α-cristobalite SiO2(101) with 4.9 single silanols per nm², band of the torsion of OH bonded to Si (one mode per cell) at the reacting site before the step O-HfCl3* + H2Se → O-HfCl2(SeH)* + HCl (earlier: HfCl4 binds at O-H and loses Cl as HCl), 1.6 nm² cell by r2SCAN+rVV10 (remark: such values missed their lab check in r2SCAN+rVV10) => band position (harmonic approximation) 509 cm-1, ω_harm (D in place of H) 369 cm-1
hydroxylated α-Al2O3(0001) (15.3 bridging OH/nm²), band of the O-H stretch of hydrogen-bonded OH bonded to two Al (one mode per cell) at the reacting site after the step O-SiMe3* + Al2Me6 → O-Al2Me5* + SiMe4 (earlier: SiMe3(NMe2) binds at O-H and loses NMe2 as HNMe2), 1.4 nm² cell by r2SCAN+rVV10 (remark: such values missed their lab check in r2SCAN+rVV10; the product may have lower forms) => band position (harmonic approximation) 3619 cm-1, ω_harm (D in place of H) 2636 cm-1
clean Si(001)-2×1, band of the Si-H stretch of SiH bonded to Ge and two Si (one mode per cell) at the reacting site after the step Ge2H6(g) → Ge2H5* + H* (at the two atoms of one dimer (bare Si and bare Ge)), 2.4 nm² cell by rev-vdW-DF2 (remark: the product may have lower forms) => band position (harmonic approximation) 2076 cm-1
hexagonal La2O3, complex of a silicon-on-lanthanum substitution and interstitial hydrogen (Si_La–H_i), charge -2, C1 symmetry, local vibrational mode: the 2nd highest of 5 by PBEsol at r2SCAN's lattice (remark: the structure may be metastable in r2SCAN) => harmonic wavenumber ν̃ 865 cm-1